compound; symmetry; system; method; result
ordered AlP0.6As0.4; R3m, No. 160; -; PBEsol; linear birefringence (e-ray index minus o-ray index) 0.000
Al3GaSiO8; Cm; -; r2SCAN; static dielectric constant 9
MgTlBiCl6; P312, No. 149; -; PBEsol; "lowest optical-branch frequency at the BZ center (negative for an imaginary mode) 27.37 cm-1; average high-frequency dielectric constant 3.584; direction-averaged n(0) 1.893; linear birefringence (e-ray index minus o-ray index) -0.069"
L12 TaRh3; Pm-3m, No. 221; -; LDA; "electronic DOS in a window of about ±0.2 eV centered on the Fermi energy 0.512 states/eV per atom; average Fermi velocity 5.491 10⁵ m/s"
NbZn3Pt4; I4/mmm, No. 139; -; PET-OMat-S (machine-learned potential); "VRH shear modulus G 48.49 GPa; isotropic Young's modulus in the Voigt–Reuss–Hill (VRH) scheme 133.7 GPa; maximum phonon frequency at Γ (simulation cell) 225.0 cm-1; mixing enthalpy with respect to P4/mmm NbPt and P4/mmm ZnPt 152.1 meV atom⁻¹; νH 0.378; longitudinal sound velocity vl (polycrystalline) 4.132 km s⁻¹"
Al6P5Sb; P3m1, No. 156; -; rev-vdW-DF2; calculated bandgap 0.2 eV
ZrV3In2C2; P3m1, No. 156; -; PET-MAD-S 1.6 (machine-learned potential); volume per atom 15 Å³ per atom
MgNiCuSn; F-43m, No. 216; -; PBEsol+DMFT; "maximum long-time d-shell magnetic moment in the paramagnetic phase 0.035 Bohr magnetons; largest equal-time local magnetic moment of any d shell 0.866 Bohr magnetons; quasiparticle mass enhancement 1.115"
Fe2Zn2OSe3; C222; -; PBEsol; "longitudinal sound velocity vl (polycrystalline) 4.141 km s⁻¹; speed of sound (shear waves, polycrystal) 1.830 km s⁻¹; θD from the mean sound velocity 234.5 K"
ZnCd3Se2Te2; Cmm2; -; PET-OMat-S (machine-learned potential); formation energy -0.5 eV/atom
barium metagermanate; R-3, No. 148; -0.5% (11-20) biaxial strain; r2SCAN; static dielectric constant 14
YNiAgZn; R3m, No. 160; -; SevenNet-l3i5 (machine-learned potential); "C44 32.13 GPa; νH 0.362; longitudinal sound velocity vl (polycrystalline) 3.954 km s⁻¹; speed of sound (shear waves, polycrystal) 1.841 km s⁻¹; θD from the mean sound velocity 232.6 K"